Calculated properties

[rev-vdW-DF2] Langmuir-Hinshelwood step O* + C5H5* → OH* + cyclo[CCHCHCHCH]* on the (110) facet of Mo: C-H distance in the transition state (breaking bond) = 1.58 Å, H-O distance in the transition state (forming bond) = 1.16 Å, magnitude of the transition state's imaginary frequency (rigid slab) = 1083 cm-1, net Bader charge on the adsorbate in the transition state = -1.59 e, zero-point correction to the forward barrier = -0.10 eV
[RPBE//r2SCAN+rVV10] (100) silicon with a 2×1 dimer reconstruction and every dimer atom singly H-terminated, etch step (*Si)2(*SiH)SiH + HCl(g) → (*Si)2SiHCl + *SiH2 (HCl breaking the Si-Si dimer bond; biaxially strained by +2%), 1.23 nm² cell (remark: r2SCAN+rVV10 missed its lab check on barriers): activation barrier (from the adsorbed state) = 1.53 eV, transition-state energy (relative to the separated reactants) = 1.60 eV, reverse barrier = 2.09 eV, overall barrier (largest rise from any state to a later one) = 1.60 eV